First-principles data

Fm-3m Au(111) on Fm-3m Ni(111) was studied in r2SCAN+rVV10, where its work of separation equals 3.00 J m-2, its shortest film–substrate distance equals 2.51 Å and its ΔΦ (film relative to the substrate) equals 0.388 eV. Within r2SCAN+rVV10, a BaMoO3(100)/BaNbO3(100) junction is found to have a work of separation of 3.32 J m-2, a shortest film–substrate distance of 2.06 Å and a ΔΦ (film relative to the substrate) of 0.831 eV.